First-principles data

An N atom (bonded to 2 O of the surface) of reacted NF3 (split into NO (with O from the slab, on O), F (on In and Zn) and 2 × F (on Ga)) on bare a-InGaZnO₄ (coverage 0.86 per nm²) was studied in r2SCAN+rVV10 (remark: one small patch, and a learned potential made the glass; other products may be lower), where its d_min(N_ads–O_surf) equals 1.14 Å, its longest N–O bond length to the surface equals 1.56 Å and its height above the topmost non-hydrogen atom of the adsorbate-free surface equals -0.1 Å.

the gas-phase reaction Fe(CO)4(N2) → Fe(CO)4 + N2 was studied in a collision-limit estimate on PBE0-D3(BJ) (remark: not checked against measurements; a ground state's spin is unsure; at the collision or kT/h limit), where its upper bound on log10(k∞/s⁻¹) at 200 °C equals 13.0, its upper bound on log10(k∞/s⁻¹) at 300 °C equals 13.1 and its upper bound on log10(k∞/s⁻¹) at 400 °C equals 13.1.

Within transition-state theory on optB88-vdW//r2SCAN+rVV10, bis(ethylbenzene)molybdenum adsorbed on pristine TiN(100) (1.16 nm² cell, gas at 10 Pa) (remark: not checked against measurements; a structure isn't fully relaxed) is found to have a log10(θ) at adsorption-desorption equilibrium for the intact molecule, 250 °C, reactions ignored of -2.0.

Within RPBE, a substitutional Au impurity (AuTi) in hcp titanium (remark: the same calculation in PBEsol missed its lab check) is found to have a relaxation volume ΔV_rel of -1.3 Å³, a slope of the defect formation energy versus biaxial strain in the (001) plane (tensile positive) of 32 meV/% and a slope of defect formation energy vs. axial tensile strain, uniaxial stress in the [100] direction of 10 meV/%.

Within binary-encounter-Bethe (BEB) theory on Hartree-Fock orbitals with an ωB97M-V threshold, gaseous BaBr (name: barium monobromide) (remark: not checked against measurements; too low, as an outer core shell is left out) is found to have a peak electron-impact TICS of 11.3 Å² and an E(σ_max) for electron-impact ionization of 37 eV.

Within HSE06 on r2SCAN+rVV10 geometries, the rock-salt phase of AlN containing 4.17 at.% Mg (cation basis) and 4.17 at.% O (anion basis) (stress-free, one quasi-random Al46Mg2N46O2 cell) (remark: not checked against measurements) is found to have a valence-band maximum relative to that of the wurtzite phase, aligned at the anions of 0.77 eV and a conduction band minimum relative to that of the wurtzite phase, anion-aligned of 1.42 eV.

Within GGA-PBEsol, a cluster of 3 Cu atoms on the bare GaN(10-10) surface (unreacted with the surface) (remark: the same calculation in r2SCAN+rVV10 missed its lab check) is found to have an energy of the heaped or upright form less the flat-lying form of 0.99 eV.

Within ωB97M-V//ωB97X-D3(BJ), the gas-phase dissociative ionization e⁻ + Hf(MeCp)2 → Hf(MeCp) + MeCp⁺ + 2 e⁻ (remark: not checked against measurements; a ground state's spin is unsure) is found to have a minimum energy thermochemically required for the reaction at 0 K of 12.45 eV.

Reacted MoCl5 (split into ClMo (on Mo) and 4 × Cl (on Mo)) on bare Mo(110) (coverage 0.89 per nm²) was studied in r2SCAN on r2SCAN+rVV10 geometries (remark: other products may be lower), where its surface work function in the presence of the adsorbate equals 5.12 eV.

The reaction GeH3* + H* → GeH2* + H2(g) (elimination from an adsorbed fragment; the group's H leaves with the other site's H, and its Ge atom bonds to that site) at the two atoms of one dimer (Si-GeH3 and Si-H) on otherwise H-terminated Si(001)-(2×1) (2.36 nm² cell) was studied in HSE06-D3(BJ)//r2SCAN+rVV10 (remark: not checked against measurements; a lower path may exist; the saddle may be that of another motion), where its activation energy barrier (Ea) equals 2.82 eV and its reverse barrier from the adsorbed products equals 1.56 eV.

Within ωB97M-V//ωB97X-D3(BJ), CuFCl → CuF + Cl (gas phase) (remark: not checked against measurements) is found to have a BDE at 0 K of 2.89 eV.

the first transition state in the aqueous cleavage of the Si-O bond of Si(OH)3-OSO2OH (a cluster model of SiO2 in sulfuric acid) by acid hydrolysis with H3O⁺ (3 further explicit waters, etchant at 1 mol/L, associative path; at this point: Si-O forms) was studied in B3LYP-D4/C-PCM, where its r(Si–O_leaving) equals 1.704 Å, its unsigned wavenumber of the imaginary mode equals 122 cm-1, its forming Si–O bond distance equals 2.332 Å and its forming bond–leaving group bond angle equals 176 °.